| crystal | symmetry | case | method | remark | electron band mass [m0] |
|---|---|---|---|---|---|
| CCl3F3Si | C2/m | - | r2SCAN+rVV10 | - | 2.04 |
| PbZn2O3 | Immm | - | HLE16 | - | 0.88 |
| CsMg2Cd2As3 | Pmmm | - | DFT-PBEsol | - | 0.09 |
| ZnAs2Te | R3m | under biaxial strain of +1% in the (0001) plane | rev-vdW-DF2 | doubtful | 0.21 |
| Mg2Cd3Se4Te | Imm2 | - | DFT-PBEsol | - | 0.11 |
| SiCl4 | C2/c | - | r2SCAN+D3(BJ) | - | 0.71 |
| Li2SnGeSe4 | Cm | - | SCAN+rVV10 | - | 0.34 |
| post-aragonite barium carbonate | - | - | DFT-PBEsol | doubtful | 1.64 |
| MgAgAlSe3 | Cc | - | DFT-PBEsol | doubtful: it relaxed to a cell whose proportions differ from the given one's by over 8% | 0.14 |
| Sr2Y2O2S3 | C2/m | - | DFT-PBEsol | doubtful | 0.73 |
| ScCr2AlO6 | R3 | - | LDA+U | - | 2.27 |
| ordered SnSe0.5Te0.5 | Pmn21 | uniaxially strained by +0.8% along [100] | DFT (LDA) | doubtful | 0.22 |
| CdAlPTe | R3m | - | DFT (r2SCAN) | - | 0.15 |
| strontium pyroantimonate | C2/m | - | DFT (r2SCAN) | - | 0.50 |
| AlB6N7 | R3 | - | DFT (r2SCAN) | - | 0.80 |
| sodium aurate | Cmcm | uniaxially strained by +2% along [010] | AM05 | - | 0.77 |
| C2N2S2Se | Pnma | pressurized to 0.5 GPa | rVV10 | - | 0.73 |
| mercurous fluoride | I4/mmm | - | r2SCAN+D3(BJ) | - | 0.38 |
| AlBiO3 | C2/m | - | DFT (r2SCAN) | - | 0.73 |
| Hg2Pb3SSe4 | R3m | - | DFT (r2SCAN) | - | 0.11 |
| In2GeCl6 | P-3m1 | - | r2SCAN+rVV10 | - | 0.63 |
| K2HfClBr5 | I4mm | - | DFT (r2SCAN) | doubtful | 1.31 |
| GaAlPAs | P3m1 | -1.5% biaxial strain in the (0001) plane | DFT-PBEsol | - | 0.25 |
| SrBiPO6 | P312 | - | revTPSS | - | 0.46 |